Computed values

Task: estimate the HSEsol result for Sn₄S₅ (space group I4/m).
Answer: electronic DOS in a window of about ±0.2 eV centered on the Fermi energy 0.332 states/eV per atom

Task: estimate the LDA+U result for CsErS₂ (space group R-3m) ((0001) plane strained biaxially by -2.4%).
Answer: largest atomic spin magnetic moment 2.921 Bohr magnetons

Task: estimate the MACE-MPA-0 (machine-learned potential) result for WZnAl₂ (space group I4/mmm) (remark: without LO-TO splitting).
Answer: maximum zone-center phonon frequency (no LO-TO splitting) 290 1/cm

Task: estimate the DFT (PBEsol) result for ordered Sn₀.₅Ge₂.₅C (space group Cmm2) (P = 8 GPa).
Answer: lowest optical-branch frequency at the BZ center (negative for an imaginary mode) 43.55 1/cm

Task: estimate the DFT (PBEsol) result for Ta₂Nb₄CN₂ (space group C2).
Answer: lowest optical-branch frequency at the BZ center (negative for an imaginary mode) 136.1 1/cm, electron-phonon coupling constant λ 0.288 and average distance an electron travels between collisions at 300 K 8.120 nm

Task: estimate the DFT (PBEsol) result for NaCa₂SbO (space group P4/mmm).
Answer: stiffness matrix element C13 24.46 GPa, stiffness matrix element C33 109.7 GPa, stiffness matrix element C44 43.55 GPa, VRH Poisson's ratio 0.188, longitudinal sound velocity vl (polycrystalline) 5.518 km/s and transverse acoustic velocity vT in polycrystalline form 3.422 km/s

Q: What does DFT (PBEsol) give for Ca₂MgPAs (space group Cmc2₁)?
A: The total (electronic + ionic) dielectric constant is 16.

Task: estimate the hybrid DFT (HSE06) result for Be₃CdSeTe₃ (space group R3m) (constrained to the Be₃ZnSeTe₃ lattice).
Answer: computed band gap 1.6 eV